Simulation summary

According to WC, SrPbHgO2Cl2 [Cm] has an electron band mass of 0.65 m₀.